r2SCAN ΔSCF on r2SCAN+rVV10 geometries run on dried amorphous SiO₂ substrate with exposed, strained silicon sites and 1.4 × 10¹⁴ free OH groups per cm², C atom (bonded to 3 H and C; C-C 1.48 Å) of intact adsorbed acetone, adsorbed at an areal density of 0.69/nm² (remark: its lab check passed, but had no case like this; one small patch, and a learned potential made the glass; the surface is metastable, as it has a lower form; at best metastable, as a reacted form is lower; less sure, as electrons probably drifted into a level that the hole pulls down) finished: C 1s XPS peak position on a binding-energy scale zeroed at the adsorbate-free surface's vacuum level and calibrated with one measured line = 292.57 eV